{"compound": "GaSbTa2O8", "space_group": "P2", "method": "DFT-LDA", "remark": "doubtful: it includes the strain energy of another functional's geometry", "mixing energy relative to SbTaO4 and GaTaO4 in the Pnc2 structure [meV atom⁻¹]": 27.89}